Simulation summary

the reaction Ni(Cp)* + H* → Ni* + CpH* on Ni/Si-terminated NiSi(111) by optB88-vdW//rev-vdW-DF2 (remark: this method puts whole depositions too far uphill) -> energy change of the surface reaction, each species adsorbed on its own 0.14 eV
amorphous MoO3 with 4.1 × 10¹⁴ OH/cm² (model of Mo native oxide), reaction O-H* + Ru(dmpd)2 → O-Ru(dmpd)* + Hdmpd (Ru(dmpd)2 = bis(2,4-dimethylpentadienyl)ruthenium), 1.46 nm² supercell by HSE06-D3(BJ)//r2SCAN+rVV10 (remark: not checked against measurements; one patch of a glass that a learned potential made) -> overall reaction energy, separated reactants to separated products -0.71 eV
elementary step cyclo[C(CHCH)CHCHCHCH]* → cyclo[C(CHCH)CCHCHCH]* + H* on the Rh(211) surface by rev-vdW-DF2 (remark: not checked against measurements) -> energy change of the surface reaction, each species adsorbed on its own -0.11 eV
dried a-SiO2 substrate with strained Si exposed at the surface and free OH at 1.4 groups/nm², reaction MoCl5 → MoCl4* + Cl* (opening one of the surface's Si-O bonds), 1.45 nm² supercell by HSE06-D3(BJ)//r2SCAN+rVV10 with a ωB97M-V cluster correction (remark: not checked against measurements; one patch of a glass that a learned potential made; the slab has a lower form) -> reaction energy to the adsorbed products, relative to the separated reactants -3.40 eV
the reaction cyclo[CH(Si)CHCHCHCH]* → (Cp)* + Si* on Sc/Si-terminated ScSi(010) (axes c < a < b) by rev-vdW-DF2 (remark: not checked against measurements; the program warned about an electronic state) -> energy change of the surface reaction, each species adsorbed on its own -1.38 eV
the reaction cyclo[C(CC)CCH(O)CHCHCH]* → cyclo[C(CC)CCH(O)CCHCH]* + H* on Mo(111) by rev-vdW-DF2 (remark: not checked against measurements) -> energy change of the surface reaction, each species adsorbed on its own 0.37 eV
B- and P-doped silica glass with B:P:Si = 3:2:14 (simulated as Si28B6P4O75), reaction P-O + HF → P-F + H-O of one molecule with one P-O bond, at a representative 1.56 Å P–O bond, attacked P coordinated by 4 O, leaving O by 1 P and 1 Si, P–O–Si angle 151° by r2SCAN on r2SCAN+rVV10 geometries (remark: the same calculation in r2SCAN+rVV10 missed its lab check on reaction energies; the glass is a bond-switching model) -> reaction energy ΔE referenced to the isolated molecule and the bare glass, negative if favorable -0.28 eV
the reaction Ru(dmpd)2* + O* → Ru(CH3C(CH)CHC(CH2)CH3)(dmpd)* + OH* on Ru(0001), dmpd: 2,4-dimethylpentadienyl by rev-vdW-DF2 (remark: this method puts whole depositions too far uphill) -> energy change of the surface reaction, each species adsorbed on its own -2.64 eV
amorphous RuO2 film on Ru(0001) bearing 3.8 OH/nm² (model of the native oxide on Ru), reaction HfCl4 → HfCl3* + Cl*, 1.57 nm² supercell by rev-vdW-DF2//r2SCAN+rVV10 (remark: not checked against measurements; a structure isn't fully relaxed; its electronic state is in doubt; one patch of a glass that a learned potential made) -> reaction energy to the adsorbed products, relative to the separated reactants -2.10 eV
a-Al2O3 (7.2 OH/nm²), reaction O-H* + MoCl5 → O-MoCl4* + HCl at a full inhibitor layer of ethanethiol (bound by EtSH + OH* → C2H5S* + H2O; 4.5 per nm²), 1.11 nm² supercell by r2SCAN+rVV10 (remark: not checked against measurements; one patch of a glass that a learned potential made; the slab has a lower form) -> reaction energy to the adsorbed products, relative to the separated reactants -0.71 eV, overall reaction energy, separated reactants to separated products -0.43 eV
reaction AlCpI2* → AlI2* + (Cp)* on Al/Sc-terminated Al3Sc(111) by r2SCAN+rVV10//rev-vdW-DF2 (remark: this method puts whole depositions too far uphill) -> energy change of the surface reaction, each species adsorbed on its own -0.43 eV
reaction Ti(CH3CH(CH3)O)(CH3C(CH3)O)* → Ti(CH3CH(CH3)O)* + CH3C(CH3)O* on Al-terminated γ-TiAl(110) by r2SCAN+rVV10//rev-vdW-DF2 (remark: this method puts whole depositions too far uphill; the energy of spin polarization is rev-vdW-DF2's; the slab's lower magnetic state isn't used) -> energy change of the surface reaction, each species adsorbed on its own 0.84 eV
bond scission in SiH2N(CH3)2* to give N(CH3)2* and SiH2* on ZrSi2(021) with Si termination (axis convention c < a < b) by RPBE//rev-vdW-DF2 (remark: not checked against measurements) -> energy change of the surface reaction, each species adsorbed on its own -0.31 eV
a-InGaZnO4 (6.9 OH/nm²), reaction OH* + aniline → NHPh* + H2O, 1.16 nm² supercell by optB88-vdW//r2SCAN+rVV10 (remark: not checked against measurements; one patch of a glass that a learned potential made; the slab has a lower form) -> reaction energy to the adsorbed products, relative to the separated reactants -0.70 eV
Si2H6* → SiH3SiH2* + H* on the Si-terminated NbSi2(10-12) surface by RPBE//rev-vdW-DF2 (remark: not checked against measurements) -> energy change of the surface reaction, each species adsorbed on its own -0.79 eV
CH3CCH* → CH3CC* + H* on the Al-terminated Al3Ta(110) surface by rev-vdW-DF2 (remark: not checked against measurements) -> energy change of the surface reaction, each species adsorbed on its own 0.62 eV
a-Ta2O5 (4.7 OH/nm²), reaction O-H* + Hf(NMe2)4 → O-Hf(NMe2)3* + HNMe2 (Hf(NMe2)4 = tetrakis(dimethylamido)hafnium) at a full inhibitor layer of trimethoxy(propyl)silane (bound by Si(nPr)(OMe)3 + H* → SiC5H13O2* + CH4O; 1.6 per nm²), less one molecule per cell,, 1.27 nm² supercell by rev-vdW-DF2//r2SCAN+rVV10 (remark: not checked against measurements; one patch of a glass that a learned potential made; the slab has a lower form) -> reaction energy to the adsorbed products, relative to the separated reactants -2.49 eV, overall reaction energy, separated reactants to separated products -1.62 eV
porous organosilicate glass (SiCOH) with two methyl groups to three Si (modelled as Si27C18O45H54), reaction Si-O + HBr → Si-Br + H-O of one molecule with one Si-O bond, at one 1.62 Å bond picked as typical, with the attacked Si bonded to 4 O, and the leaving O to 2 Si at an angle of 141° to the bond by r2SCAN on r2SCAN+rVV10 geometries (remark: the same calculation in r2SCAN+rVV10 missed its lab check on reaction energies; the glass is a bond-switching model) -> reaction energy ΔE referenced to the isolated molecule and the bare glass, negative if favorable 0.33 eV
dissociation of adsorbed CH3NH2 into adsorbed CH2NH2 and adsorbed H on the Si-terminated (021) surface of C49-TiSi2 (indexed with a < c < b) by RPBE//rev-vdW-DF2 (remark: not checked against measurements) -> energy change of the surface reaction, each species adsorbed on its own -0.08 eV
the reaction Rh(acac)2* → Rh(acac)* + acac* on Al/Rh-terminated RhAl(110), acac: acetylacetonate by RPBE//rev-vdW-DF2 (remark: this method puts whole depositions too far uphill) -> energy change of the surface reaction, each species adsorbed on its own -0.65 eV
a-TiO2 (4.1 OH/nm²), reaction MoF6 → MoF5* + F*, 1.46 nm² supercell by optB88-vdW//r2SCAN+rVV10 (remark: not checked against measurements; one patch of a glass that a learned potential made) -> reaction energy to the adsorbed products relative to the separated reactants (annealed surface) -1.18 eV
amorphous Si3N4 with surface densities of 4.3 NH2 and 4.3 NH per nm², reaction [C5H7O2]* + Ru(chd)(CO)3 → [C5H7O2]Ru(chd)(CO)2* + CO (Ru(chd)(CO)3 = tricarbonyl(1,3-cyclohexadiene)ruthenium) at a full inhibitor layer of acetylacetone (enol) (bound by Hacac + NH2* → C5H7O2* + NH3; 3.4 per nm²), 1.16 nm² supercell by optB88-vdW//r2SCAN+rVV10 (remark: not checked against measurements; its edge-sharing tetrahedra may be unusually reactive; one patch of a glass that a learned potential made; the slab has a lower form) -> reaction energy to the adsorbed products, relative to the separated reactants 0.39 eV, overall reaction energy, separated reactants to separated products 0.63 eV
Re(0001) at a terrace loading of 1.0 F/nm², etch step *ReO3 + *F → ReO3F(g) (the Re is an adatom, and takes F from the terrace), 1.05 nm² surface cell by RPBE//r2SCAN+rVV10 (remark: not checked against measurements; the product is barely a minimum) -> reaction energy to the adsorbed products, before desorption 0.66 eV, E_des(product) 0.09 eV
H-terminated Si(001)-(2×1), reaction H(g) + H* → H2(g) (abstraction by a radical) at a surface Ge atom next to Ge, 2.36 nm² surface cell by r2SCAN+rVV10 (remark: not checked against measurements) -> reaction energy ΔE, separated reactants → separated products -1.45 eV, E_rxn with the gaseous product still adsorbed, relative to the separated reactants -1.47 eV, energy required to desorb the gaseous product 0.02 eV